Rh2AgGa2 (P4/mbm), (100) surface, 10.6 Å film by GGA-PBEsol => surface energy 1.88 J/m2